We ran DD-PBE0 on HSE06 geometries on an oxygen divacancy (V_O–V_O) in A-La₂O₃ (charge +1, spin 1/2, on the O site with 6 La at a mean 2.73 Å and the O site with 4 La at a mean 2.39 Å, about Cs symmetry, nucleus: La with 6 O at 2.33 to 2.74 Å, 6.69 Å from the atom with the most spin) and found that its net unpaired spin inside the atomic Voronoi polyhedron is 0.081 electrons.

We ran r2SCAN on HSE06 geometries on a nickel-on-hafnium substitution (Ni_Hf) in monoclinic HfO₂ (charge 0, spin 1, about C1 symmetry, nucleus: Hf with 7 O at 2.04 to 2.25 Å, 3.82 Å from the atom with the most spin) (remark: the ground state is unsure) and found that its net unpaired spin inside the atomic Voronoi polyhedron is -0.012 electrons.

We ran DFT-HSE06 on the tin-vacancy pair (Sn_In–V_Ga) in InGaZnO₄ [P2/m, #10] (Ga and Zn ordered in rows, charge -1, spin 1/2, on the In site with 6 O at a mean 2.19 Å, about C1 symmetry, nucleus: Sn with 6 O at 2.01 to 2.14 Å, part of the defect, 4.86 Å from the atom with the most spin) and found that its net unpaired spin inside the atomic Voronoi polyhedron is 0.000 electrons.

When a niobium-on-silicon substitution (Nb_Si) in alpha-quartz SiO₂ (charge 0, spin 1/2, about C2 symmetry, nucleus: Si with 4 O at 1.60 to 1.62 Å, 3.22 Å from the atom with the most spin, mean of 2 alike) is calculated with DFT-HSE06, the net unpaired spin inside the atomic Voronoi polyhedron is 0.002 electrons, the local s-channel spin population (PAW-sphere projection) is 0.002 electrons and the site-projected net spin of p character (PAW sphere) is 0.002 electrons.

We ran PBEsol on HSE06 geometries on a tin-vacancy complex (Sn_Si–V_Si) in diamond cubic Si [Fd3̄m, #227] (charge +1, spin 1/2, about C2h symmetry, nucleus: Si with 4 Si at 2.35 to 2.36 Å, 3.89 Å from the atom with the most spin, mean of 4 alike) (remark: sensitive to the k-mesh) and found that its net unpaired spin inside the atomic Voronoi polyhedron is 0.018 electrons.

We ran DFT-HSE06 on the carbon-nitrogen pair (C_Al–N_O) in corundum (Al₂O₃) (charge -1, spin 1/2, about C1 symmetry, nucleus: Al with 5 O at 1.87 to 1.99 Å and 1 N at 2.01 Å, 2.87 Å from the atom with the most spin) (remark: this charge is never the stable one) and found that its net unpaired spin inside the atomic Voronoi polyhedron is 0.013 electrons, its local s-channel spin population (PAW-sphere projection) is 0.004 electrons, its site-projected net spin of p character (PAW sphere) is 0.006 electrons and its d-orbital spin population in the atom's PAW sphere is 0.002 electrons.

We ran PBEsol on HSE06 geometries on a vacancy of C next to a vacancy of Si in 4H-SiC [P63mc] (4H polytype, charge -3, spin 1/2, on the hexagonal site of C and the quasi-cubic site of Si, about Cs symmetry, nucleus: Si with 4 C at 1.87 to 1.89 Å, 3.03 Å from the atom with the most spin) and found that its net unpaired spin inside the atomic Voronoi polyhedron is 0.018 electrons.

When a silicon vacancy (V_Si) in zinc-blende SiGe (an ordered alloy, charge -2, spin 1, about C3v symmetry, nucleus: Si with 4 Ge at 2.40 Å, 6.2 Å from the atom with the most spin, mean of 3 alike) is calculated with DFT-HSE06 (remark: the ground state is unsure), the net unpaired spin inside the atomic Voronoi polyhedron is 0.011 electrons, the local s-channel spin population (PAW-sphere projection) is 0.001 electrons and the site-projected net spin of p character (PAW sphere) is 0.004 electrons.

We ran DD-PBE0 on HSE06 geometries on a phosphorus vacancy (V_P) in 3C-GaP (charge -2, spin 1/2, about C2 symmetry, nucleus: P with 4 Ga at 2.35 to 2.56 Å, 2.56 Å from the atom with the most spin, mean of 2 alike) (remark: this charge is never the stable one) and found that its net unpaired spin inside the atomic Voronoi polyhedron is 0.054 electrons.

We ran DFT-HSE06 on a substitutional nitrogen impurity (N_Ge) in diamond-cubic Ge (at the measured lattice, charge 0, spin 1/2, about C3v symmetry, nucleus: Ge with 4 Ge at 2.45 to 2.48 Å, 4.21 Å from the atom with the most spin, mean of 6 alike) (remark: probably depends on the cell's size; sensitive to the k-mesh) and found that its net unpaired spin inside the atomic Voronoi polyhedron is 0.015 electrons, its local s-channel spin population (PAW-sphere projection) is 0.004 electrons and its site-projected net spin of p character (PAW sphere) is 0.005 electrons.

When the phosphorus-hydrogen pair (P_Si–Hᵢ) in beta-Si₃N₄ (charge +1, spin 1/2, about C1 symmetry, nucleus: P with 4 N at 1.65 to 1.66 Å, part of the defect, 3.11 Å from the atom with the most spin) is calculated with PBEsol on HSE06 geometries (remark: this charge is never the stable one), the net unpaired spin inside the atomic Voronoi polyhedron is 0.003 electrons.

We ran PBEsol on HSE06 geometries on a copper-on-titanium substitution (Cu_Ti) in anatase TiO₂ (charge +2, spin 5/2, about Cs symmetry, nucleus: Cu with 6 O at 1.93 to 2.01 Å, part of the defect and with the most spin) (remark: a lower, rearranged state exists) and found that its net unpaired spin inside the atomic Voronoi polyhedron is 0.955 electrons.

We ran r2SCAN on HSE06 geometries on the NV center (N_C–V_C) in C [Fd3̄m, #227] (charge -2, spin 1/2, about Cs symmetry, nucleus: C with 4 C at 1.54 to 1.56 Å, 2.46 Å from the atom with the most spin, mean of 2 alike) and found that its net unpaired spin inside the atomic Voronoi polyhedron is 0.026 electrons.

When F on O's site next to a vacancy of N in Si2N2O [Cmc21] (charge +1, spin 1/2, about C1 symmetry, nucleus: Si with 1 O at 1.61 Å and 2 N at 1.70 to 1.73 Å, with the most spin) is calculated with DD-PBE0 on HSE06 geometries (remark: this charge is never the stable one), the net unpaired spin inside the atomic Voronoi polyhedron is 0.251 electrons.

When Al on Sn's site in rutile SnO2 [P42/mnm] (charge +1, spin 1, about C1 symmetry, nucleus: Sn with 6 O at 2.06 to 2.11 Å, 3.64 Å from the atom with the most spin, mean of 2 alike) is calculated with DFT-HSE06, the net unpaired spin inside the atomic Voronoi polyhedron is -0.001 electrons, the local s-channel spin population (PAW-sphere projection) is -0.001 electrons and the site-projected net spin of p character (PAW sphere) is -0.001 electrons.

When N on O's site in cubic Y2O3 [Ia-3] (charge 0, spin 1/2, about C1 symmetry, nucleus: Y with 5 O at 2.24 to 2.35 Å and 1 N at 2.32 Å, 2.32 Å from the atom with the most spin) is calculated with DFT-HSE06, the net unpaired spin inside the atomic Voronoi polyhedron is -0.003 electrons, the local s-channel spin population (PAW-sphere projection) is -0.001 electrons, the site-projected net spin of p character (PAW sphere) is -0.003 electrons, the d-orbital spin population in the atom's PAW sphere is -0.006 electrons and the f-projected spin magnetization within the atom's PAW sphere is 0.002 electrons.

When the oxygen-vacancy pair (O_N–V_Al) in w-AlN (charge -1, spin 1/2, about C1 symmetry, nucleus: Al with 4 N at 1.87 to 1.89 Å, 1.88 Å from the atom with the most spin) is calculated with PBEsol on HSE06 geometries, the net unpaired spin inside the atomic Voronoi polyhedron is 0.005 electrons.

We ran r2SCAN on HSE06 geometries on a gallium vacancy (V_Ga) in zinc-blende GaAs (charge -2, spin 1/2, about C3v symmetry, nucleus: Ga with 4 As at 2.45 to 2.48 Å, 2.45 Å from the atom with the most spin, mean of 3 alike) (remark: sensitive to the k-mesh) and found that its net unpaired spin inside the atomic Voronoi polyhedron is 0.014 electrons.